Simulation summary

At the r2SCAN meta-GGA level, Y4Cu4Se3STe4 (Pm, monoclinic) shows a calculated Eg^dir of 1.404 eV.
At the PET-OMat-S (machine-learned potential) level, TaCoSi (P-42m, tetragonal) shows a formation energy from the elements of -0.30 eV atom⁻¹.
At the DFT (PBEsol) level, Fe5CoRh2 (P42/mmc, tetragonal) shows a volume of 12.1 Å^3/atom.
At the DFT (PBEsol) level, In3Ga4AlP8 (Pm, monoclinic) shows a me* of 0.11 m_0.
At the HSE06 hybrid DFT level, Mg3HgZn3S7 (R3m, rhombohedral) shows a volume of 21.9 Å^3/atom.
At the DFT (PBEsol) level, HfNb2Mo (Immm, orthorhombic) (on the lattice of TiNb2Mo) shows a density of states N(E) averaged over approximately EF ± 0.2 eV of 1.058 states/eV per atom and a Fermi velocity averaged over the Fermi surface of 4.443 10⁵ m/s.
According to DFT (PBEsol), alpha-zinc pyrovanadate (at 3 GPa) has a hole effective mass (harmonic mean over directions) of 1.845 m_0.
According to PET-OMat-S (machine-learned potential), Y2CoNi4Si3 (P-4m2) has a lowest ω_opt(Γ) (< 0 if imaginary) of 91.93 cm⁻¹.
According to PBEsol+DMFT, VSnNbS6 (Cm) has a highest long-lived on-site d-electron moment in the paramagnetic (PM) phase of 1.502 μB and a max. instantaneous d moment of 2.169 μB.
At the MS2 level, HfZrN2 (Pmmn, orthorhombic) (remark: doubtful: it includes the strain energy of another functional's geometry) shows a formation energy from the elements of -1.87 eV atom⁻¹.
According to rev-vdW-DF2, VMo2PtTe8 (P2/m, monoclinic) has a total magnetic moment per atom of 0.13 μB per atom.
According to HSE06 hybrid DFT, a nanosheet of GeInGaTe4 (remark: doubtful: this k-mesh is coarse for a metal) has a WF of 5.37 eV.
At the DFT-LDA level, Ga2SnI6 (R3, rhombohedral) (remark: doubtful: it includes the strain energy of another functional's geometry) shows a formation energy from the elements of -0.78 eV atom⁻¹.
According to HSE06 hybrid DFT, YPd2Al (P63/mmc) (+2% biaxial strain in the (0001) plane) (remark: doubtful) has an E(ε) − E(0) of 7.995 meV/atom.
According to r2SCAN meta-GGA, Sc4RhCu3 (P4/mmm, tetragonal) has a bulk modulus K of 106 GPa.
According to GFN1-xTB (tight binding), Ga8P7Sb (I-42m, tetragonal) (+0.8% biaxial strain in the (001) plane) has an E(ε) − E(0) of 0.900 meV/atom and a mean in-plane normal stress in the tension-positive convention of 0.778 GPa.
At the DFT (PBEsol) level, Nb8Pd (Fmmm, orthorhombic) shows a calculated energy gap of 0.00 eV.
According to PET-OMat-S (machine-learned potential), IrRhNi2Al4 (R-3m, rhombohedral) has an elastic modulus C44 of 37.65 GPa, a polycrystalline Poisson's ratio ν (Hill average) of 0.404, a longitudinal wave velocity of the polycrystalline aggregate of 5.233 km/s, an aggregate shear-wave velocity VS of 2.102 km/s and a Debye temperature (elastic) of 301.5 K.
At the HSE06 hybrid DFT level, Ag8In (I4/mmm, tetragonal) (remark: doubtful: the k-mesh, or the interpolation on it, may be too coarse) shows a density of states N(E) averaged over approximately EF ± 0.2 eV of 0.234 states/eV per atom.
According to r2SCAN meta-GGA, scheelite-type calcium wolframate has a volumetric mass density of 6.088 g/cm^3, a mean nearest-neighbour distance of 1.906 angstrom, an a of 5.258 angstrom, a length of lattice vector c of 11.36 angstrom and an average of the 4 shortest interatomic distances from the W site of 1.799 angstrom. Measurements on it find a density of 6.062 g/cm³ (293 K) and a = 5.242, c = 11.372 Å (scheelite, 298 K, X-ray diffraction).
At the HSE06 hybrid DFT level, Zn2LaBiO6 (R-3, rhombohedral) shows a volume of 14.2 Å^3/atom.
At the HSE06 hybrid DFT level, PdPtNi4B2 (Amm2, orthorhombic) (remark: doubtful: it relaxed to a cell whose proportions differ from the given one's by over 8%) shows a volume of 10.4 Å^3/atom.
According to DFT (PBEsol), gamma-molybdenum monocarbide (P-6m2, hexagonal) has a volume of 10.2 Å^3/atom.
According to DFT (PBEsol), LuSbO3 (R3m, rhombohedral) has a mean electronic dielectric constant ε∞ of 4.208, a polarization-averaged long-wavelength refractive index of 2.051 and an optical birefringence (extraordinary minus ordinary) of -0.073.